{"compound": "Sc3Ir4Zn", "space_group": "P4/mmm", "method": "r2SCAN meta-GGA", "formation energy [eV per atom]": -0.92}
{"compound": "wolframite-type scandium tantalate", "method": "the RPA on formation and cohesion (on r²SCAN's orbitals)", "cohesive energy in the random-phase approximation [eV per atom]": 7.09, "RPA formation energy [eV per atom]": -3.45}
{"compound": "Ba3(AsO4)2", "space_group": "R-3m", "method": "HSE06 hybrid DFT", "theoretical direct band gap [eV]": 6.54, "density [g cm⁻³]": 5.55, "energy above the convex hull of competing phases [meV atom⁻¹]": -152, "measured": "density = 5.6 g/cm³ (trigonal)"}
{"compound": "Ta2CoB2", "space_group": "P4/mbm", "method": "r2SCAN meta-GGA", "density [g cm⁻³]": 13.16, "energy above the convex hull of competing phases [meV atom⁻¹]": 18, "E_coh [eV per atom]": 7.31, "DOS at EF [per eV per atom]": 0.31}
{"compound": "FeNi4Zn3", "space_group": "P4/mmm", "method": "r2SCAN meta-GGA", "compression modulus [GPa]": 165}
{"compound": "ordered AgGaTe0.5S1.5", "space_group": "C2", "method": "r²SCAN+rVV10", "formation energy [eV per atom]": -0.52}
{"compound": "AgCdGaS3", "space_group": "Cm", "method": "r²SCAN+rVV10", "cell volume per atom [Å^3/atom]": 22.5}
{"compound": "NdNi2Bi2", "space_group": "P4/nmm", "method": "r2SCAN meta-GGA", "cell volume per atom [Å^3/atom]": 21.6}
{"compound": "Cu2MgSiSe2S2", "space_group": "C2", "method": "r2SCAN meta-GGA", "ε∞ (r2SCAN)": 6.61}
{"compound": "Hf3Fe2Si3", "space_group": "Cmcm", "method": "r2SCAN meta-GGA", "elastic shear modulus [GPa]": 101, "elastic modulus (E) [GPa]": 250}
{"compound": "Cs4CrSe4", "space_group": "P42/nmc", "method": "r²SCAN+rVV10", "remark": "the magnetic order is undecided", "net magnetization [μ_B/atom]": 0.22}
{"compound": "YZnGe", "space_group": "P63/mmc", "method": "r2SCAN meta-GGA", "density [g cm⁻³]": 6.24, "energy above the convex hull of competing phases [meV atom⁻¹]": -68, "E_coh [eV per atom]": 3.93, "DOS at EF [per eV per atom]": 0.18}
{"compound": "Bi2SeS2", "space_group": "R-3m", "method": "r²SCAN+rVV10", "compression modulus [GPa]": 35}
{"compound": "aluminum sulfide (Al2S3)", "space_group": "Imm2", "method": "r²SCAN+rVV10", "elastic shear modulus [GPa]": 25, "elastic modulus (E) [GPa]": 63}
{"compound": "MnFe2Al3", "space_group": "P4/mmm", "method": "DFT (PBEsol)", "compression modulus [GPa]": 173}
{"compound": "AuInSe2", "space_group": "I-42m", "method": "HSE06 hybrid DFT", "formation energy [eV per atom]": -0.47}